DFT results

We ran GGA-PBEsol on the (11-20) face of GaAlN₂ (space group P3m1) (4.7 Å thick) and found that its calculated band gap is 1.61 eV.
When Si₃Ge₂Sn (space group P3m1) is calculated with HSE, the calculated band gap is 0.72 eV.